Computed values

Calculations on Ba₂CuNiMn₂N₃ [#71] with r2SCAN meta-GGA yield a volume of 16.6 Å³/atom.
With r2SCAN meta-GGA, we obtain for BaGa₃SbO₅ [#2] a formation energy of -2.01 eV/atom.
With r2SCAN meta-GGA, we obtain for ZrCo₃Ge₃ [#69] a formation energy of -0.28 eV/atom.
Calculations on PaSc3Ir3PtSb3Te [R3m] with r2SCAN meta-GGA yield a density of 10.27 g/cm³ and a cohesive energy of 5.67 eV/atom.
With r2SCANh, we obtain for ordered Sr₀.₅Ca₀.₅HfTa₂O₆ [#25] a density of 9.32 g/cm³ and an energy above competing phases of 36 meV/atom.
With HSE06+D3, we obtain for BaTe₂F₁₀ [#15] a formation energy of -2.66 eV/atom.
With r2SCAN meta-GGA, we obtain for NbPdZn₂ [#123] a formation energy of -0.36 eV/atom.
With r2SCAN meta-GGA, we obtain for CoPtSi [#62] a shear modulus of 74 GPa and a Young's modulus of 200 GPa.
Calculations on CrFeGe [#59] with r2SCAN meta-GGA yield a net magnetic moment of 0.00 μB/atom.
With r2SCAN meta-GGA, we obtain for the (10-11) surface of YMn3B2 [P6/mmm] a work function of 3.96 eV.
With r2SCAN meta-GGA, we obtain for Pd₃InSi₄ [#44] a formation energy of -0.32 eV/atom.
With r2SCAN meta-GGA, we obtain for MgCo [#129] a shear modulus of 55 GPa and a Young's modulus of 132 GPa.
Calculations on Ni₃TiTe₅ [#11] with r2SCAN+rVV10 (remark: the magnetic order is undecided) yield a largest atomic moment of 0.11 μB, a magnetisation of 0.02 T, a size of the spin polarisation at Fermi level of 3 % and a lead of parallel spins over the best other order of 2 meV per magnetic atom.
With r2SCAN+U+rVV10, we obtain for Bi₂Ni₂O₅ [#139] a density of 8.30 g/cm³, an energy above competing phases of 325 meV/atom and a states at Fermi level of 0.01 per eV per atom.
Calculations on B₆S [#166] with r2SCAN+rVV10 yield a volume of 8.8 Å³/atom.
With the learned potential PET-MAD, at its own relaxed structure and not DFT's, we obtain for ScAlSiO₅ [#62] a volume in a learned potential, at its own relaxed structure of 11.97 Å³ per atom, a formation energy in a learned potential, at its own relaxed structures of -3.352 eV per atom and an energy above rivals in a learned potential, at its own relaxed structures of 53 meV per atom.
Calculations on CoIr₂S₅ [#15] with r2SCAN+rVV10 yield a density of 7.95 g/cm³, an energy above competing phases of 106 meV/atom, a cohesive energy of 4.88 eV/atom and a states at Fermi level of 0.17 per eV per atom.
Calculations on RePdP₂ [#31] with r2SCAN+rVV10 yield a formation energy of -0.32 eV/atom.
With r2SCAN+rVV10, we obtain for Ag₂CdAt₄ [#121] a net magnetic moment of 0.00 μB/atom.
Calculations on V₃Te₂Se [#63] with r2SCAN+rVV10 yield a formation energy of -0.59 eV/atom.
With r2SCAN+rVV10, we obtain for NbRuS4 [P1] a volume of 17.1 Å³/atom.
Calculations on SiO(NO₃)₂ [#4] with r2SCAN+rVV10 yield a net magnetic moment of 0.00 μB/atom.
With diffusion Monte Carlo on cohesion (with LDA's fixed nodes, against r2SCAN), we obtain for 3C-SiC [F-43m] a correction by diffusion Monte Carlo to the cohesive energy of 0.03 eV per atom.
Calculations on ordered KBa₃CrZr₀.₅Ti₀.₅Ru₂O₁₂ [#12] with r2SCAN meta-GGA yield a magnetisation with spins free to turn of 0.08 T and a net moment per magnetic atom with spins free to turn of 0.58 μB.